DFT results

Fe2CoNi [Pmmm] (-1% biaxial strain in the (001) plane) was studied in LDA, where its net moment equals 1.1 μB per atom.

Within PBEsol, EuH2 [Fm-3m] is found to have a net moment of 2.3 μB per atom.

Within LDA, MnFe2Ni3 [C2/m] (-3% uniaxial strain along [100]) is found to have a net moment of 1.4 μB per atom.

CsNiAsO4 [Pna21] was studied in r2SCAN, where its net moment equals 0.3 μB per atom.

Sb2IrCoO6 [P4mm] was studied in HSE06, where its net moment equals 0.1 μB per atom.

Within PBEsol, V3Fe3Co2 [P-4m2] is found to have a net moment of 1.0 μB per atom.

SrPbRu2O6 [I-42m] (+2% biaxial strain in the (110) plane) was studied in WC, where its net moment equals 0.3 μB per atom.

Within PBE, PdCrO2 [C2/m] (+1.5% uniaxial strain along [010]) is found to have a net moment of 0.0 μB per atom.